{"formula": "HBr at the α-quartz SiO2(0001) surface, F density 9.7 per nm²", "case": "intact molecule, surface coverage 0.70 nm^-2", "xc": "RPBE-D3//r2SCAN+rVV10", "remark": "not checked against measurements", "adsorbate binding energy E_b (more negative = stronger binding) [eV]": -0.16}
{"formula": "hexagonal silicon", "sg": "P63/mmc", "case": "hexagonal-diamond structure, in tension along [10-10], other stresses relaxed", "xc": "HSE06 on r2SCAN geometries", "remark": "the same calculation in r2SCAN missed its lab check", "ideal tensile strength (ITS) estimate at the critical strain from r2SCAN [GPa]": 24.1}
{"formula": "rhombohedral yttrium oxyfluoride", "case": "P at the O position (PO)", "xc": "r2SCAN with HSE06 band edges", "remark": "an unsure finite-size correction; the host's gap may be too narrow; this method missed its lab check", "charge-state transition level (7+/5+) referenced to the VBM [eV]": 2.50, "charge-state transition level (7+/5+) under the CBM [eV]": 4.14}
{"formula": "wurtzite AlN", "sg": "P63mc", "case": "Zn on Al's site next to interstitial H, charge +1, spin 1/2, about Cs symmetry, nucleus: N with 3 Al at 1.86 to 1.90 Å and 1 Zn at 1.89 Å, 3.35 Å from the atom with the most spin, mean of 2 alike", "xc": "PBEsol on HSE06 geometries", "isotropic ¹⁴N hfcc [MHz]": 1.65, "axial part b of the ¹⁴N hyperfine interaction (A∥ = a_iso + 2b) [MHz]": 5.10, "e²Qq/h (¹⁴N) [MHz]": 1.31, "integrated spin magnetization in the atom's Voronoi volume [electrons]": 0.102}
{"formula": "amorphous In-Ga oxide (In:Ga = 1:1)", "case": "H atom (neighbours Ga at 1.61 Å (which has 3 O), In at 2.14 Å (5 O); nearest O at 2.39 and 2.48 Å) at an O vacancy holding one H (charge -1; as H on metal; the missing O was bonded to 3 In and 1 Ga; nearest metals Ga at 1.9 Å, In at 2.4 Å, In at 2.6 Å, In at 2.7 Å and In at 3.1 Å)", "xc": "HSE06 on r2SCAN geometries", "remark": "such values missed their lab check, which had only other elements; a learned potential made the glass; it may ionize in a larger cell; metals trap two of the electrons, and in HSE06 such forms are almost never as stable as charge +1; includes a lasting rearrangement of the glass", "NQCC C_Q for ²H [MHz]": 0.063, "η (EFG)": 0.47}
{"formula": "a 2-atom W cluster on bare β-Si3N4(0001)", "case": "lowest form found, unreacted with the surface", "xc": "r2SCAN+rVV10", "remark": "this method missed its lab check; the intact adatom is only metastable; rests on an intact structure that is metastable against reacting with the surface; the surface is metastable, as it has a lower form; the flat form isn't level", "average adatom–adatom binding energy per atom of the cluster, isolated-adatom reference (positive = attractive) [eV]": 0.00, "E_(N−1) + E_1 − E_N (adsorbed clusters and isolated adatom) [eV]": 0.01}
{"formula": "interstitial H near the interface of SiO2 on Ge(001)", "case": "4.2 Å into the Ge from interface 2, bonded to 2 Ge at charge +1, bonded to 1 Ge at charge -1", "xc": "HSE06", "remark": "one site in one model; its depth differs with its charge", "total spin moment in charge state +1 [Bohr magnetons]": 0.00, "shortest bond distance from the H atom, to a neighbouring Ge, charge state +1 [Å]": 1.696, "intrinsic atomic orbital (IAO) partial charge of H in charge state +1 [e]": -0.09}
{"formula": "monoclinic HfO2", "sg": "P21/c", "case": "interstitial Rh, charge 0, spin 1/2, about C1 symmetry, nucleus: O with 3 Hf at 2.09 to 2.15 Å and 1 Rh at 2.17 Å, 2.17 Å from the atom with the most spin", "xc": "PBEsol on HSE06 geometries", "remark": "this charge is never the stable one", "isotropic ¹⁷O hyperfine constant A_iso [MHz]": -27.8, "A_dip(¹⁷O) (A∥ = A_iso + 2A_dip) [MHz]": -9.66, "oxygen-17 quadrupole coupling constant (QCC) [MHz]": -2.86, "integrated spin magnetization in the atom's Voronoi volume [electrons]": 0.062}
{"formula": "aqueous cleavage of the Si-Si bond of SiH(OSiH3)(SiH3)-SiH3 (a cluster model of silicon's native oxide) by water (helped by H3PO4)", "case": "3 added explicit waters, c(etchant) = 1 mol/L, associative path instead of the lowest path located", "xc": "ωB97M-V/C-PCM//B3LYP-D4", "remark": "this method missed its lab check", "Gibbs free energy barrier at 25 °C (largest rise from the reactants or any preceding minimum) [kJ mol⁻¹]": 139.1}
{"formula": "MoOCl3 adsorbed on the Si-terminated Mo3Si(110) surface precovered with 17.7 Si atoms/nm²", "case": "in-plane cell area 1.35 nm²", "xc": "r2SCAN+rVV10//rev-vdW-DF2", "remark": "the same calculation in rev-vdW-DF2 missed its lab check on clean surfaces; the surface itself rearranges; an adsorbed state may be short-lived; the search may have missed a lower arrangement of the layer", "adsorption energy ΔE_ads (exothermic negative) [eV]": -2.79, "weakening of adsorption relative to the clean surface (positive if weaker) [eV]": 0.46}
{"formula": "amorphous Ga-Zn oxide (Ga:Zn = 1:1)", "case": "O atom (bonded to 2 Ga and 2 Zn; 2.43 Å from the defect) at an O vacancy (charge +2; the missing O was bonded to 4 Zn; nearest metals Zn at 2.3 Å, Zn at 2.5 Å, Zn at 2.7 Å, Zn at 2.7 Å and Ga at 3.3 Å)", "xc": "r²SCAN", "remark": "not checked against measurements; a learned potential made the glass; without the cell's charged background, about 0.2 eV higher per unit of positive charge; with the core hole its sign may differ", "initial-state O 1s core-level binding energy shift relative to the O average in the defect-free film [eV]": 0.81, "O 1s binding energy shift in the initial-state approximation, relative to the same atom without the defect [eV]": 0.81}
{"formula": "BN", "sg": "F-43m", "case": "vacancy of N, net spin 1 μB at charge +2 and 0 μB at charge +1", "xc": "DD-r2SCAN", "remark": "such barriers missed their lab check, and real ones can be far lower", "ΔE_b for hole capture, q = +1 (classical, from potential energy curves along the configuration coordinate) [eV]": 0.00, "hole capture barrier from Marcus theory (initial charge state +1) [eV]": 0.00}